Computed values

| Crystal | Symmetry | System | Functional | Remark | Result |
|---|---|---|---|---|---|
| chalcopyrite silver gallium ditelluride | - | +3.6% shear strain between [100] and [001] | PET-OMAD-S+D3(BJ) (machine-learned potential) | - | elastic strain energy 2.826 meV atom⁻¹; shearing stress 0.848 GPa |
| K2CdSnS4 | I-42m | +1.5% biaxial strain in the (110) plane, other dimensions held | r2SCAN | - | elastic strain energy 2.618 meV atom⁻¹; average in-plane stress (tensile positive) 1.054 GPa |
| bismuth oxyselenide | No. 139 | +1% uniaxial strain along [100] | PET-OMat-S (machine-learned potential) | - | elastic strain energy 0.498 meV atom⁻¹; uniaxial stress σ (positive in tension) 0.572 GPa |
| HfAuAl | No. 216 | +1% biaxial strain in the (001) plane, other dimensions held | PBEsol | - | elastic strain energy 3.372 meV atom⁻¹; average in-plane stress (tensile positive) 2.873 GPa |
| lutetium disilicate | No. 12 | -3% biaxial strain in the (100) plane | PBEsol | - | elastic strain energy 14.51 meV atom⁻¹; average in-plane stress (tensile positive) -6.224 GPa |
| wurtzite beryllium telluride | No. 186 | -1.2% biaxial strain in the (0001) plane | r2SCAN | - | elastic strain energy 3.141 meV atom⁻¹; average in-plane stress (tensile positive) -1.870 GPa |
| Sr₂CN₂F₂ | No. 164 | +1% uniaxial strain along [1-100], other dimensions held | WC | - | elastic strain energy 0.443 meV atom⁻¹; uniaxial stress σ (positive in tension) 0.955 GPa |
| KNa₂P | No. 59 | +0.75% biaxial strain in the (001) plane | PET-OMAD-S (machine-learned potential) | - | elastic strain energy 0.317 meV atom⁻¹; average in-plane stress (tensile positive) 0.246 GPa |
| Zr₄Si₂CN | No. 164 | -2.25% biaxial strain in the (0001) plane | MACE-MPA-0 (machine-learned potential) | - | elastic strain energy 13.49 meV atom⁻¹; average in-plane stress (tensile positive) -5.868 GPa |
| In₅P₂As₂Sb | No. 8 | +1.6% uniaxial strain along [100], other dimensions held | GFN1-xTB (tight binding) | - | elastic strain energy 1.824 meV atom⁻¹; uniaxial stress σ (positive in tension) 1.290 GPa |
| Ga₄B₂As₃Sb₃ | No. 156 | +1.5% biaxial strain in the (0001) plane | rSCAN | doubtful: the cell isn't fully relaxed | elastic strain energy 4.581 meV atom⁻¹; average in-plane stress (tensile positive) 2.095 GPa |
| NaICl2 | C2/c | +2% biaxial strain in the (001) plane | PBEsol | - | elastic strain energy 1.166 meV atom⁻¹; average in-plane stress (tensile positive) 0.293 GPa |
| NiAs-type magnesium telluride | - | -3% biaxial strain in the (11-20) plane | LDA | - | elastic strain energy 13.74 meV atom⁻¹; average in-plane stress (tensile positive) -2.896 GPa |
| Si₇C | No. 115 | +1% biaxial strain in the (001) plane | CHGNet 0.3.0 (machine-learned potential) | doubtful: it relaxed to a cell whose proportions differ from the given one's by over 8% | elastic strain energy 0.447 meV atom⁻¹; average in-plane stress (tensile positive) 0.446 GPa |
| ordered RhCd₀.₅Hg₁.₅ | No. 65 | +1.5% uniaxial strain along [010] | PET-OMat-S (machine-learned potential) | - | elastic strain energy 0.852 meV atom⁻¹; uniaxial stress σ (positive in tension) 0.957 GPa |
| wurtzite boron monoarsenide | - | -4.5% uniaxial strain along [0001], other dimensions held | CHGNet 0.3.0 (machine-learned potential) | - | elastic strain energy 23.17 meV atom⁻¹; uniaxial stress σ (positive in tension) -11.15 GPa |
| TiAg3 | P63/mmc | +2% biaxial strain in the (0001) plane, other dimensions held | MACE-MPA-0 (machine-learned potential) | - | elastic strain energy 7.840 meV atom⁻¹; average in-plane stress (tensile positive) 3.352 GPa |
| CdZn₄Se₂Te₃ | No. 160 | +2% uniaxial strain along [1-100] | PBEsol | - | elastic strain energy 1.987 meV atom⁻¹; uniaxial stress σ (positive in tension) 1.196 GPa |
| ZnPbP₂ | No. 122 | +1% biaxial strain in the (001) plane | PBEsol | - | elastic strain energy 1.316 meV atom⁻¹; average in-plane stress (tensile positive) 0.873 GPa |
| GeSi₂ | No. 119 | -2% biaxial strain in the (001) plane | SCAN | - | elastic strain energy 9.500 meV atom⁻¹; average in-plane stress (tensile positive) -3.710 GPa |
| TaInS₂ | No. 187 | +2.4% uniaxial strain along [0001] | WC | doubtful | elastic strain energy 4.945 meV atom⁻¹ |
| Mg2Si | Fm-3m | +1% biaxial strain in the (111) plane | N12 | - | elastic strain energy 1.849 meV atom⁻¹; average in-plane stress (tensile positive) 1.467 GPa |
| K₂NaLiSSe | No. 25 | -0.5% biaxial strain in the (100) plane | vdW-DF-C09 | - | elastic strain energy 0.222 meV atom⁻¹; average in-plane stress (tensile positive) -0.287 GPa |
| CaZrHf2O7 | C2 | +2% biaxial strain in the (001) plane | PBEsol | - | elastic strain energy 6.944 meV atom⁻¹; average in-plane stress (tensile positive) 3.592 GPa |
| Sr₂H₄SeS₃ | No. 8 | -2% uniaxial strain along [001] | r2SCAN+D3(BJ) | - | elastic strain energy 0.546 meV atom⁻¹; uniaxial stress σ (positive in tension) -0.369 GPa |
| calcium difluoride | No. 225 | +3.38% shear strain between [110] and [001] | SevenNet-l3i5 (machine-learned potential) | - | elastic strain energy 1.406 meV atom⁻¹; shearing stress 0.955 GPa |
| ordered Mg₀.₅Cd₀.₅S | No. 160 | +1.5% biaxial strain in the (0001) plane | CHGNet 0.3.0 (machine-learned potential) | - | elastic strain energy 1.762 meV atom⁻¹; average in-plane stress (tensile positive) 0.874 GPa |
| half-Heusler TaPtGa | - | -2% uniaxial strain along [110] | PBEsol | - | elastic strain energy 4.814 meV atom⁻¹; uniaxial stress σ (positive in tension) -4.019 GPa |
| ZrGeO4 | Cmmm | +3% biaxial strain in the (001) plane, other dimensions held | rigid-ion Morse (force field) | - | elastic strain energy 36.42 meV atom⁻¹; average in-plane stress (tensile positive) 16.24 GPa |
| burnt lime | - | +4.5% shear strain between [110] and [001] | MS2 | - | elastic strain energy 7.060 meV atom⁻¹; shearing stress 3.548 GPa |
| AgAlSe2 | P3m1 | -0.5% biaxial strain in the (0001) plane | PBEsol | - | elastic strain energy 0.425 meV atom⁻¹; average in-plane stress (tensile positive) -0.626 GPa |
| In₂Al₂P₃As | No. 160 | +3% biaxial strain in the (0001) plane, other dimensions held | GFN1-xTB (tight binding) | - | elastic strain energy 18.27 meV atom⁻¹; average in-plane stress (tensile positive) 3.807 GPa |